First-principles data

Fe on Si's site near the interface of pseudomorphic Si0.75Ge0.25 on Si(001), 2.1 Å into the Si0.75Ge0.25 from interface 1, at a site bonded to 4 Si by DFT-r2SCAN (remark: one site in one model; shallow levels aren't counted) -> energetically favoured charge state with E$_F$ at the top of the Si$_{0.75}$Ge$_{0.25}$ valence band 0.00 e, q (E$_F$ at Si$_{0.75}$Ge$_{0.25}$ CBM) -1 e
interstitial H near the interface of SiO2 on Si0.75Ge0.25(110) strained to Si, 4.3 Å into the amorphous SiO2 from interface 1, bonded to 1 Si at charge +1, bonded to 1 Si at charge -1 by DFT-HSE06 (remark: one site in one model; shallow levels aren't counted; its rebonding leaves an atom further out short of a bond) -> energetically favoured charge state with E$_F$ at the top of the Si$_{0.75}$Ge$_{0.25}$ valence band 1 e, q (E$_F$ at Si$_{0.75}$Ge$_{0.25}$ CBM) -1 e